Calculated properties

When BeHg2Zn (P21, monoclinic) (-1% uniaxial strain along [001]) is calculated with PBEsol, the density of states within about 0.2 eV of the Fermi energy is 0.281 states/eV per atom, the energy relative to the unstrained structure is 0.214 meV/atom and the applied uniaxial stress (σ > 0 for tension) is -0.267 GPa.

We ran PBEsol on δ-WN (P-6m2) and found that its density of states within about 0.2 eV of the Fermi energy is 0.492 states/eV per atom and its Fermi-surface average of vF is 7.331 10⁵ m/s.

When Zr2S3Te (P3m1, trigonal) (on the lattice of Sn2S3Te) is calculated with PBE+D3(BJ) (remark: doubtful), the density of states within about 0.2 eV of the Fermi energy is 0.183 states/eV per atom.

When SnSSe (P63mc, hexagonal) (on the lattice of WSSe) is calculated with PBE+D3(BJ), the density of states within about 0.2 eV of the Fermi energy is 0.530 states/eV per atom.

When antiperovskite La3InC is calculated with PBEsol, the density of states within about 0.2 eV of the Fermi energy is 0.725 states/eV per atom, the G_VRH is 39.25 GPa, the Hill Young's modulus EH is 97.61 GPa, the c11 is 117.1 GPa, the c12 is 36.51 GPa and the c44 is 38.56 GPa.

We ran LDA on NiAs-type chromium antimonide and found that its density of states within about 0.2 eV of the Fermi energy is 0.691 states/eV per atom, its spin polarization near the Fermi level is 22.66 % and its max. atomic spin moment ms is 2.287 μ_B. As measured, CrSb (P63/mmc) has an ordered moment of 2.7 μB (for Cr, 298 K, neutron diffraction).

We ran PBEsol on GaAl2 (C2/c, monoclinic) (at 16 GPa) and found that its density of states within about 0.2 eV of the Fermi energy is 0.344 states/eV per atom.

We ran PBEsol on ThSbS (P4/nmm, tetragonal) and found that its density of states within about 0.2 eV of the Fermi energy is 0.452 states/eV per atom, its G_VRH is 49.28 GPa, its Hill Young's modulus EH is 125.8 GPa, its c11 is 145.4 GPa, its c12 is 93.13 GPa and its c13 is 47.00 GPa.

When CuMnP (P4/nmm, tetragonal) is calculated with PBE, the density of states within about 0.2 eV of the Fermi energy is 0.295 states/eV per atom and the max. atomic spin moment ms is 2.851 μ_B.

When Fe7Co (Cmmm, orthorhombic) is calculated with PBE, the density of states within about 0.2 eV of the Fermi energy is 0.899 states/eV per atom, the spin polarization near the Fermi level is 21.15 % and the max. atomic spin moment ms is 2.481 μ_B.

When PdAuAg6 (P4/mmm, tetragonal) is calculated with PBEsol, the density of states within about 0.2 eV of the Fermi energy is 0.232 states/eV per atom.

We ran WC on AgCuAl6 (P4/mmm) (+1.6% biaxial strain in the (001) plane) and found that its density of states within about 0.2 eV of the Fermi energy is 0.376 states/eV per atom.

We ran LDA on CoCdB2 (Amm2, orthorhombic) (at 2.5 GPa) and found that its density of states within about 0.2 eV of the Fermi energy is 0.537 states/eV per atom and its Fermi-surface average of vF is 3.020 10⁵ m/s.

When PdB (Pnma) is calculated with TPSS, the density of states within about 0.2 eV of the Fermi energy is 0.354 states/eV per atom.

We ran PBE on an atomically thin sheet of CrBi2S2Te2 and found that its density of states within about 0.2 eV of the Fermi energy is 0.558 states/eV per atom, its spin polarization near the Fermi level is 99.97 % and its max. atomic spin moment ms is 3.578 μ_B.

We ran PBEsol on TaWCo6 (P4/mmm, tetragonal) (-3.6% biaxial strain in the (001) plane, other dimensions held) and found that its density of states within about 0.2 eV of the Fermi energy is 0.868 states/eV per atom, its energy relative to the unstrained structure is 68.24 meV/atom and its average in-plane stress (σxx + σyy)/2 (tensile > 0) is -29.07 GPa.